First-principles data

Compound & Symmetry & Method & Remark & Most imaginary phonon frequency [cm-1] & Highest phonon frequency [cm-1] & Highest longitudinal phonon frequency at gamma [cm-1] \\
\hline
GaZr$_{2}$(PO$_{4}$)$_{3}$ & R-3c, #167 & r²SCAN & has imaginary modes & -57 & 1228 & 1228 \\